Calculated properties

Task: estimate the r2SCAN result for Gd1 O4 Sr2 (100) (#55) (slab thickness = 6.1 Å).
Answer: net magnetic moment μ 0.86 μB per atom

Q: What does HSE06 give for Ag3 Ti2 (#139)?
A: The net magnetic moment μ is 0.48 μB per atom.

Task: estimate the LDA result for Co1 O6 Pt1 Sr2 (#87).
Answer: net magnetic moment μ 0.28 μB per atom

Task: estimate the PBEsol result for Cu1 Gd1 S2 (110) (#14) (slab thickness = 9.3 Å).
Answer: net magnetic moment μ 1.75 μB per atom

Q: What does WC give for a (010) film of Mn2Ag2AlS6 (about 10 Å thick (on the ordered crystal's own axes), with Te for the outermost S)?
A: The net magnetic moment μ is 0.39 μB per atom.

Q: What does PBEsol+SOC give for Cl6 In1 Ni1 Rb1 (#149)?
A: The net magnetic moment μ is 0.22 μB per atom.

Q: What does r2SCAN give for Al1 Mn1 Ni1 Rh1 (110) (#216) (slab thickness = 8.3 Å)?
A: The net magnetic moment μ is 1.14 μB per atom.

Q: What does HISS give for Ga3 Mn2 (100) (#83) (slab thickness = 9.0 Å)?
A: The net magnetic moment μ is 1.57 μB per atom.